Simulation summary

We ran r2SCAN+rVV10 on La4Te3S4 [C2/m] and found that its mean electron effective mass is 0.56 electron masses.

When ZrCo₆Ge₆ [P6/mmm] is calculated with r2SCAN, the resistivity times mean free path along worst axis is 31.4 ×10⁻¹⁶ Ω m².